We ran HSE06 on the Ta_Ga defect in ordered Ga0.5Al0.5Sb [P-4m2] (ordered alloy, chemical potentials referenced to the elemental phases) (remark: a hybrid suits this metal reservoir poorly; not checked against measurements) and found that its ΔHf (EF = E_VBM + Eg/2) is 2.85 eV, its ground-state defect charge for EF − EV = Eg/2 is 0.00 e, its formation energy in the +1 charge state with the Fermi level at the valence band maximum is 2.65 eV and its formation energy in the 0 charge state with the Fermi level at the valence band maximum is 2.85 eV.

We ran r²SCAN with HSE06 band edges on the Sc_Ti defect in rhombohedral barium metatitanate (using elemental reference phases for the atomic chemical potentials) (remark: not checked against measurements) and found that its ΔHf (EF = E_VBM + Eg/2) is 0.27 eV and its ground-state defect charge for EF − EV = Eg/2 is -1 e.